First-principles data

Calculations on CaCo2F6 (P-31m) (temperature: 300) with Boltzmann equation in PET-OMat, on a structure that the potential relaxed and DFT didn't (remark: without scattering by spins) yield an orientationally averaged κ_ph at T = 300 K from the BTE with MLIP force constants of 5.35 W/m-K, a largest principal value of the lattice thermal conductivity tensor at 300 K (machine learning interatomic potential, phonon BTE) of 5.97 W/m-K, a phonon thermal conductivity κ_ph in the direction where it is lowest, from the Boltzmann equation with an ML potential at 300 K of 4.11 W/m-K, a lattice thermal conductivity anisotropy ratio κ_max/κ_min at 300 K (BTE, machine-learned potential) of 1.45, an isotopically pure mean κ_L at 300 K (MLIP, BTE) of 5.36 W/m-K and a MLIP lattice thermal conductivity in the a direction at 300 K from the phonon BTE of 5.97 W/m-K.